Calculated properties

Calculations on Ba-Nb co-doped Pbcn HfO2 (3.12 cat.% Ba, 6.25 cat.% Nb) (no applied stress, one SQS realization with cell contents Hf29Nb2BaO64) with DFT-r2SCAN (remark: not checked against measurements) yield a computed band-gap energy (counting any defect levels) of 3.74 eV. Calculations on P42/nmc ZrO2 with 1.56% of the anion sites occupied by N and 1.56% by H (Zr32O62NH supercell, cell shape and volume relaxed to zero stress) with HSE06 on r2SCAN+rVV10 geometries (remark: not checked against measurements) yield a computed band-gap energy (counting any defect levels) of 5.07 eV.